DFT results

clean tungsten (110) surface, reaction HfCp2Cl2 → C10H9Cl2Hf* + H* (by C-H scission; HfCp2Cl2 = dichlorobis(cyclopentadienyl)hafnium) at a full inhibitor layer of aniline (bound by aniline → C6H6N* + ½ H2; 2.7 per nm²), less one molecule per cell,, supercell area of 1.48 nm² by rev-vdW-DF2//r²SCAN+rVV10 (remark: not checked against measurements) => TS energy relative to separated reactants -0.57 eV, barrier height measured from the adsorbed state 0.66 eV, increase in TS energy caused by the inhibitor, relative to the uninhibited surface, each at its best site 1.30 eV, reaction energy before product desorption, relative to the separated reactants -1.40 eV
amorphous Si3N4 with 4.3 NH2 and 4.3 NH per nm², reaction N-H* + Ru(EtCp)(dmpd) → N-Ru(dmpd)* + EtCpH (Ru(EtCp)(dmpd) = (2,4-dimethylpentadienyl)(ethylcyclopentadienyl)ruthenium) at a full inhibitor layer of acetic acid (bound by AcOH + NH2* → C2H3O2* + NH3; 4.3 per nm²), less one molecule per cell,, 1.16 nm² cell, gas at 10 Pa by transition-state theory on ωB97M-V//r²SCAN+rVV10 (remark: not checked against measurements; a spectator ligand has slipped on or left its metal; its edge-sharing tetrahedra may be unusually reactive; one patch of a glass that a learned potential made; the slab has a lower form; with estimated vibrations) => decadic logarithm of the reverse reaction rate constant, k in s⁻¹, at 250 °C 10.6
amorphous HfO2 with 6.7×10¹⁴ OH/cm², tris(methylcyclopentadienyl)yttrium adsorbed on a full inhibitor layer of (dimethylamino)trimethylsilane (bound by SiMe3(NMe2) + H* → SiC3H9* + C2H7N; 2.5 per nm²), less one molecule per cell,, supercell area of 1.19 nm² by r²SCAN+rVV10 (remark: one patch of a glass that a learned potential made) => nearest-neighbor distance from the molecule's Y to inhibitor H 3.00 Å, vertical position of the precursor's Y atom relative to the topmost non-hydrogen atom of the unperturbed layer, positive above -0.8 Å, Bader net charge of the adsorbate 0.02 e
bare Cu(111), reaction Ru(EtCp)2 → Ru(EtCp)* + EtCp* (Ru(EtCp)2 = bis(ethylcyclopentadienyl)ruthenium) at a full inhibitor layer of 1,2,4-triazole (bound by triazole → C2H2N3* + ½ H2; 5.4 per nm²), 1.48 nm² cell by rev-vdW-DF2//r²SCAN+rVV10 (remark: not checked against measurements; a lower path may exist; from a constrained structure, not a true saddle; the inhibitors move aside, over an unknown barrier) => TS energy relative to separated reactants 5.25 eV, barrier height measured from the adsorbed state 6.03 eV
clean cobalt (0001) surface, (2,4-dimethylpentadienyl)(ethylcyclopentadienyl)ruthenium adsorbed, 0.84 nm² slab cell, gas phase at 10 Pa by transition-state theory on rev-vdW-DF2//r²SCAN+rVV10 (remark: this method missed its lab check on desorption; a lower, reacted state exists) => log10(equilibrium coverage) of the molecularly adsorbed species at 250 °C, as a fraction of sites and with reactions neglected -4.3
clean ruthenium (0001) surface, reaction [C8H17S]* + HfCl4 → Cl* + [C8H17S]HfCl3 at a full inhibitor layer of 1-octanethiol (bound by OctSH → C8H17S* + ½ H2; 5.7 per nm²), less one molecule per cell,, 1.57 nm² slab cell, gas phase at 10 Pa by transition-state theory on optB88-vdW//r²SCAN+rVV10 (remark: not checked against measurements; from a constrained structure, not a true saddle; the products lie above the transition state; the reference layer relaxed to a lower form; the top may be a constrained point on the way into the layer; with estimated vibrations) => log10 k_fwd (k_fwd in s⁻¹, adsorbed reactant) at 250 °C 1.5
clean TiN(100) surface, reaction [C2H6N]* + Mo(cht)(CO)3 → [C2H6N]Mo(cht)(CO)2* + CO (Mo(cht)(CO)3 = tricarbonyl(cycloheptatriene)molybdenum) at a full inhibitor layer of bis(dimethylamino)dimethylsilane (bound by SiMe2(NMe2)2 → SiC4H12N* + C2H6N*; 1.1 per nm²), less one molecule per cell,, 1.78 nm² slab cell, gas phase at 10 Pa by transition-state theory on optB88-vdW//r²SCAN+rVV10 (remark: not checked against measurements; a spectator ligand has slipped on or left its metal; an unconfirmed saddle; other bonds change too; with estimated vibrations) => log10 k_fwd (k_fwd in s⁻¹, adsorbed reactant) at 250 °C -13.1
clean rhodium (111) surface, MoO2Cl2 adsorbed on a full inhibitor layer of aniline (bound by aniline → C6H6N* + ½ H2; 3.0 per nm²), 0.99 nm² slab cell, gas phase at 10 Pa by transition-state theory on rev-vdW-DF2//r²SCAN+rVV10 (remark: not checked against measurements; its electronic state is in doubt; r2SCAN+rVV10's magnetism here may be an artefact; with estimated vibrations) => log10(equilibrium coverage) of the molecularly adsorbed species at 400 °C, as a fraction of sites and with reactions neglected -7.3